First-principles data

formula	system	theory	remark	infrared intensity per cell for polarization perpendicular to the surface [km/mol]
SiO$_{2}$ (amorphous, surface OH: 4.1 nm⁻²)	band of the symmetric C-H stretch of CH2 bonded to two C (mixed with the symmetric C-H stretch of CH3 bonded to C; one mode per cell) at the reacting site before the step O-H* + O-Si(nPr)Cl2* → (O)2Si(nPr)Cl* + HCl (earlier: Si(nPr)Cl3 binds at O-H and loses Cl as HCl), computational cell 1.5 nm² in area	r2SCAN+rVV10	not checked against measurements; one small patch, and a learned potential made the glass	0.5